Simulation summary

ZnO with the flat-layer hexagonal structure, held unbuckled, in-plane lattice fixed to that of wurtzite (0001) at -3% biaxial strain; HSE06 on r²SCAN+rVV10 geometries (remark: not checked against measurements); energy relative to the wurtzite film 489.0 meV per formula unit
boron-doped GaN, hexagonal BN-like polymorph with planarity enforced, 8.33% cation-site doping, in-plane cell vectors of the wurtzite phase's (0001) plane scaled by +1% biaxial strain, one special quasi-random Ga₄₄B₄N₄₈ cell; r2SCAN (remark: not checked against measurements); energy relative to the wurtzite film 439.0 meV per formula unit
scandium-doped GaN, hexagonal BN-like polymorph with planarity enforced, 50% cation-site doping, in-plane cell vectors of the wurtzite phase's (0001) plane scaled by -2% biaxial strain, one special quasi-random Ga₂₄Sc₂₄N₄₈ cell; PBEsol (remark: not checked against measurements); energy relative to the wurtzite film 275.3 meV per formula unit
layered hexagonal (held flat) GaN with Sc on 16.7% of the cation sites, clamped to the wurtzite phase's (0001) plane at +2% biaxial strain, one quasi-random Ga40Sc8N48 cell; LDA (remark: not checked against measurements); energy relative to the wurtzite film 337.2 meV per formula unit
scandium-doped AlN, hexagonal BN-like polymorph with planarity enforced, 25% cation-site doping, in-plane cell vectors of the wurtzite phase's (0001) plane scaled by -2% biaxial strain, one special quasi-random Al₃₆Sc₁₂N₄₈ cell; r2SCAN (remark: not checked against measurements); energy relative to the wurtzite film 445.5 meV per formula unit
lutetium-doped AlN, hexagonal BN-like polymorph with planarity enforced, 16.7% cation-site doping, in-plane cell vectors of the wurtzite phase's (0001) plane scaled by 0% biaxial strain, one special quasi-random Al₄₀Lu₈N₄₈ cell; PBEsol (remark: not checked against measurements); energy relative to the wurtzite film 340.2 meV per formula unit
lanthanum-doped GaN, hexagonal BN-like polymorph with planarity enforced, 16.7% cation-site doping, in-plane cell vectors of the wurtzite phase's (0001) plane scaled by +3% biaxial strain, one special quasi-random Ga₄₀La₈N₄₈ cell; PBEsol (remark: not checked against measurements); energy relative to the wurtzite film 336.0 meV per formula unit
layered hexagonal (held flat) GaN with In on 33.3% of the cation sites, clamped to the wurtzite phase's (0001) plane at +1% biaxial strain, one quasi-random Ga32In16N48 cell; PBEsol (remark: not checked against measurements); energy relative to the wurtzite film 452.4 meV per formula unit
scandium-doped GaN, hexagonal BN-like polymorph with planarity enforced, 8.33% cation-site doping, in-plane cell vectors of the wurtzite phase's (0001) plane scaled by +3% biaxial strain, one special quasi-random Ga₄₄Sc₄N₄₈ cell; HSE06 on r²SCAN+rVV10 geometries (remark: not checked against measurements); energy relative to the wurtzite film 378.2 meV per formula unit
lutetium-doped AlN, hexagonal BN-like polymorph with planarity enforced, 8.33% cation-site doping, in-plane cell vectors of the wurtzite phase's (0001) plane scaled by +3% biaxial strain, one special quasi-random Al₄₄Lu₄N₄₈ cell; LDA (remark: not checked against measurements); energy relative to the wurtzite film 160.9 meV per formula unit
lutetium-doped AlN, hexagonal BN-like polymorph with planarity enforced, 33.3% cation-site doping, in-plane cell vectors of the wurtzite phase's (0001) plane scaled by -2% biaxial strain, one special quasi-random Al₃₂Lu₁₆N₄₈ cell; LDA (remark: not checked against measurements); energy relative to the wurtzite film 431.2 meV per formula unit
layered hexagonal (held flat) AlN with Gd on 33.3% of the cation sites, clamped to the wurtzite phase's (0001) plane at +1% biaxial strain, one quasi-random Al32Gd16N48 cell; HSE06 on r²SCAN+rVV10 geometries (remark: not checked against measurements); energy relative to the wurtzite film 323.6 meV per formula unit
yttrium-doped AlN, hexagonal BN-like polymorph with planarity enforced, 16.7% cation-site doping, in-plane cell vectors of the wurtzite phase's (0001) plane scaled by -3% biaxial strain, one special quasi-random Al₄₀Y₈N₄₈ cell; r²SCAN+rVV10 (remark: not checked against measurements); energy relative to the wurtzite film 565.6 meV per formula unit
layered hexagonal (held flat) GaN, clamped to the wurtzite phase's (0001) plane at 0% biaxial strain; HSE06 on r²SCAN+rVV10 geometries (remark: not checked against measurements); energy relative to the wurtzite film 584.1 meV per formula unit
indium-doped AlN, hexagonal BN-like polymorph with planarity enforced, 8.33% cation-site doping, in-plane cell vectors of the wurtzite phase's (0001) plane scaled by 0% biaxial strain, one special quasi-random Al₄₄In₄N₄₈ cell; LDA (remark: not checked against measurements); energy relative to the wurtzite film 449.1 meV per formula unit
lanthanum-doped Al₀.₇₅Sc₀.₂₅N, hexagonal BN-like polymorph with planarity enforced, 8.33% cation-site doping, in-plane cell vectors of the wurtzite phase's (0001) plane scaled by -1% biaxial strain, one special quasi-random Al₃₂Sc₁₂La₄N₄₈ cell; HSE06 on r²SCAN+rVV10 geometries (remark: not checked against measurements); energy relative to the wurtzite film 401.9 meV per formula unit